crystal & symmetry & method & formation energy from the elements [eV atom⁻¹] \\
\hline
Ag$_{5}$Pt$_{7}$ & C2/m, no. 12 & PBEsol & -0.02 \\
CuLiPd$_{2}$Sr$_{4}$As$_{4}$ & Imm2, no. 44 & PBEsol & -0.93 \\
Cr$_{2}$CaSrO$_{8}$ & I$\bar{4}$m2, no. 119 & HSE06 & -2.20 \\
ZrHf$_{2}$S$_{5}$Te & P1, no. 1 & rev-vdW-DF2 & -1.56 \\